First-principles data

Crystal & Symmetry & Case & Theory & Remark & Result \\
\hline
monoclinic gallium tantalum niobium oxide Ga$_4$TaNb$_3$O$_{16}$ & No. 5 & -2.4% uniaxial strain parallel to [001] & PBEsol & - & elastic strain energy 5.235 meV atom⁻¹; stress along the uniaxial loading direction (positive for tension) -6.283 GPa \\
rhombohedral intermetallic ScHf$_2$Fe$_9$ & No. 166 & uniaxial ε_[0001] = -4.5%, ε$_⊥$ = 0 & PET-OMat-S (machine-learned potential) & - & elastic strain energy 19.48 meV atom⁻¹; stress along the uniaxial loading direction (positive for tension) -10.14 GPa \\
monoclinic As$_3$Ga$_4$Sb & No. 8 & -1.5% uniaxial strain parallel to [001] & N12 & - & elastic strain energy 1.883 meV atom⁻¹; stress along the uniaxial loading direction (positive for tension) -1.508 GPa \\
hexagonal intermetallic UHg$_2$ & No. 191 & under biaxial strain of +1.2% in the (0001) plane & MACE-MPA-0 (machine-learned potential) & - & elastic strain energy 3.290 meV atom⁻¹; half-trace of the in-plane stress tensor (compression negative) 1.829 GPa \\
rhombohedral magnesium zirconium titanium oxide Mg$_2$ZrTiO$_6$ & No. 146 & (11$\bar{2}$0) biaxial strain, ε$_∥$ = +2.4%, ε$_⊥$ = 0 & CHGNet 0.3.0 (machine-learned potential) & - & elastic strain energy 11.54 meV atom⁻¹; half-trace of the in-plane stress tensor (compression negative) 6.490 GPa \\
Sn2Te3 & P1 & +0.5% biaxial strain in the (001) plane & r2SCAN & - & elastic strain energy 0.146 meV atom⁻¹; half-trace of the in-plane stress tensor (compression negative) 0.147 GPa \\
tetragonal iridium germanide Ir$_8$Ge & No. 139 & (110) biaxial strain, ε$_∥$ = +3%, ε$_⊥$ = 0 & GFN1-xTB (tight binding) & - & elastic strain energy 14.76 meV atom⁻¹; half-trace of the in-plane stress tensor (compression negative) 5.374 GPa \\
cubic intermetallic CaMgCo$_4$ & No. 216 & uniaxial ε_[001] = +1.5%, ε$_⊥$ = 0 & PBEsol & - & elastic strain energy 1.408 meV atom⁻¹; stress along the uniaxial loading direction (positive for tension) 2.418 GPa \\
monoclinic lanthanum zinc hafnium arsenide LaZnHfAs$_3$ & No. 11 & -1.2% uniaxial strain parallel to [001] & PET-MAD-S 1.6 (machine-learned potential) & - & elastic strain energy 1.087 meV atom⁻¹; stress along the uniaxial loading direction (positive for tension) -1.254 GPa \\
trigonal AsIn$_6$N$_4$P & No. 156 & (0001) biaxial strain, ε$_∥$ = +2%, ε$_⊥$ = 0 & PET-OMAD-S (machine-learned potential) & - & elastic strain energy 9.155 meV atom⁻¹; half-trace of the in-plane stress tensor (compression negative) 3.714 GPa \\
Ti2Fe & I4/mmm & +0.5% biaxial strain in the (110) plane & EAM (force field) & doubtful: it relaxed to a cell whose proportions differ from the given one's by over 8% & elastic strain energy 0.585 meV atom⁻¹; half-trace of the in-plane stress tensor (compression negative) 1.226 GPa \\
rhombohedral dibismuth triselenide & - & +0.5% uniaxial strain parallel to [11$\bar{2}$0] & PET-OMat-S+D3(BJ) (machine-learned potential) & - & elastic strain energy 0.135 meV atom⁻¹; stress along the uniaxial loading direction (positive for tension) 0.284 GPa \\
tetragonal intermetallic Y$_6$Ru$_4$ZnCd & No. 123 & -0.75% uniaxial strain parallel to [001] & r2SCAN & doubtful & elastic strain energy 0.316 meV atom⁻¹ \\
tetragonal zirconium silicon sulfide & No. 129 & under biaxial strain of -1% in the (110) plane & r2SCAN & - & elastic strain energy 3.466 meV atom⁻¹; half-trace of the in-plane stress tensor (compression negative) -3.264 GPa \\
trigonal hafnium cobalt nickel silicide HfCo$_2$NiSi$_5$ & No. 156 & +1.6% uniaxial strain parallel to [0001] & MACE-MPA-0 (machine-learned potential) & - & elastic strain energy 1.899 meV atom⁻¹; stress along the uniaxial loading direction (positive for tension) 2.625 GPa \\
Yb2AgAuIn4 & Amm2 & +1.5% uniaxial strain along [010] & MACE-MPA-0 (machine-learned potential) & - & elastic strain energy 0.819 meV atom⁻¹; stress along the uniaxial loading direction (positive for tension) 0.736 GPa \\